Computed values

Q: What does HSE give for interstitial O near the interface of amorphous La2O3 on amorphous SiO2 (5.3 Å into the amorphous La2O3 from interface 1, bonded to 3 La + 1 O at charge +2, bonded to 4 La at charge -2) (remark: one site in one model; a metastable level; includes a wider rearrangement of the stack; the defect moves or rebonds away from this site; this method missed its lab check; includes rebonding)?
A: The vertical transition level relative to the a-La₂O₃ valence band maximum, q = -1 → -2 is 3.01 eV, the E_rel (q: -1 → -2, after the vertical transition) is 1.93 eV and the total mass-weighted displacement, -1/-2 is 11.8 amu^½ Å.